First-principles data

We ran r2SCAN on 3C-metallic silver (-0.75% isotropic strain within the (001) plane) and found that its resistivity times mean free path, ρλ (along c) is 8.425 10⁻¹⁶ Ω m².